DFT results

## bilayer ruthenate Ru₂Ca₃O₇
r2SCAN+rVV10 results
density: 5.02 g/cm³
energy above competing phases: 11 meV/atom
cohesive energy: 5.64 eV/atom
states at Fermi level: 0.30 per eV per atom

## potassium gallium titanium oxide KGaTi₂O₆ [C2/c]
r2SCAN+rVV10 results
density: 3.88 g/cm³
cohesive energy: 5.97 eV/atom

## Ra2CePtO6 [Fm-3m]
r2SCAN+U results
density: 9.49 g/cm³
energy above competing phases: -52 meV/atom

## Ga₂GeO₅ [P6/m]
r2SCAN meta-GGA results
density: 4.38 g/cm³
energy above competing phases: 78 meV/atom
cohesive energy: 4.88 eV/atom
expt.: Ga2GeO5 (Pnnm): density = 4.98 g/cm³

## Ba₆Ti₄O₁₅ [Pm]
r2SCAN+rVV10 results
density: 5.84 g/cm³
energy above competing phases: 34 meV/atom
cohesive energy: 6.29 eV/atom

## ScLiGeO₄ [P4₁22]
r2SCAN meta-GGA results
density: 4.26 g/cm³
energy above competing phases: 27 meV/atom
cohesive energy: 5.65 eV/atom

## molybdenum telluride MoTe₂ [P6̄2c]
r2SCAN+D4 results
density: 7.16 g/cm³
energy above competing phases: 17 meV/atom
expt.: MoTe2 (hexagonal, P63/mmc): density = 7.7 g/cm³ (298 K)

## In₂Mn₃Te₃O₁₈ [R32]
r2SCAN meta-GGA results
density: 5.82 g/cm³
energy above competing phases: 29 meV/atom
cohesive energy: 4.29 eV/atom